Calculated properties

ordered Hf0.5Zr0.5O2 (Pc, no. 7), defect pair of Y at the Zr position and C at the O position, ferroelectric orthorhombic phase with alternating (001) planes of Hf and Zr, q = -1, at the O site neighboring 2 Hf at 2.13–2.25 Å and 2 Zr at 2.13–2.26 Å by r2SCAN meta-GGA (remark: such values missed their lab check, which had only other elements) -> initial-state chemical shift of the hafnium 4f binding energy for one atom 2.6 Å from the centre of the defect, referenced to the perfect lattice -0.86 eV, initial-state chemical shift of the zirconium 3d binding energy for one atom 2.6 Å from the centre of the defect, referenced to the perfect lattice -0.96 eV, initial-state chemical shift of the hafnium 4f binding energy for one atom 2.9 Å from the centre of the defect, referenced to the perfect lattice -0.44 eV, initial-state chemical shift of the hafnium 4f binding energy for one atom 5.0 Å from the centre of the defect, referenced to the perfect lattice 0.45 eV
HfSiO4 (I41/amd), Si on Hf's site next to a vacancy of O, charge 0 by r2SCAN meta-GGA (remark: such values missed their lab check, which had only other elements; the frozen core may make Hf's shifts 10 to 20% too large) -> initial-state chemical shift of the hafnium 4f binding energy for one atom 2.8 Å from the centre of the defect, referenced to the perfect lattice -0.05 eV
m-hafnium dioxide, defect pair of W at the Hf position and Al at the Hf position, charge state +1 by r2SCAN meta-GGA (remark: such values missed their lab check, which had only other elements) -> initial-state chemical shift of the hafnium 4f binding energy for one atom 3.1 Å from the centre of the defect, referenced to the perfect lattice 0.49 eV, initial-state chemical shift of the hafnium 4f binding energy for one atom 4.2 Å from the centre of the defect, referenced to the perfect lattice 0.03 eV, initial-state chemical shift of the hafnium 4f binding energy for one atom 5.2 Å from the centre of the defect, referenced to the perfect lattice 0.40 eV